Compound & Space group & System & Functional & Remark & Highest-frequency Γ mode without LO–TO splitting [1/cm] \\
\hline
CdGe$_{2}$I$_{6}$ & C2/m, No. 12 & - & rVV10 & without LO-TO splitting & 157 \\
ordered Rb$_{2}$S$_{0.5}$Se$_{0.5}$ & P4/mmm, No. 123 & +0.5% biaxial strain in the (001) plane & WC & without LO-TO splitting & 155 \\
ordered Mg$_{0.75}$Hg$_{0.25}$Se & Cmmm, No. 65 & - & SevenNet-l3i5 (machine-learned potential) & without LO-TO splitting & 249 \\
CdMg3Se4 & Pmm2 & - & DFT-r2SCAN & without LO-TO splitting & 310 \\
Be$_{2}$Zn$_{2}$STe$_{3}$ & Pmm2, No. 25 & - & DFT-PBEsol & without LO-TO splitting & 516 \\
TiTa$_{3}$Si$_{2}$ & Fmm2, No. 42 & - & DFT-r2SCAN & without LO-TO splitting & 440 \\
Hf2InC & R-3m & - & PET-OMat-S (machine-learned potential) & without LO-TO splitting & 597 \\
C$_{2}$MgN$_{2}$S$_{2}$ & P2$_{1}$/c, No. 14 & on the lattice of C2HgN2S2 & rVV10 & without LO-TO splitting & 2077 \\
Ag$_{2}$Ga$_{2}$STe$_{3}$ & C2, No. 5 & at 4.5 GPa & DFT-r2SCAN & without LO-TO splitting & 354 \\
SrCa$_{3}$Rh & Pm-3m, No. 221 & - & BEEF-vdW & without LO-TO splitting & 182 \\
In$_{3}$GaSe$_{3}$S & Cm, No. 8 & +0.5% uniaxial strain along [001] & HSE06+D3(BJ) & without LO-TO splitting & 297 \\
Sc$_{2}$InGaN$_{4}$ & P2/m, No. 10 & - & DFT-r2SCAN & without LO-TO splitting & 665 \\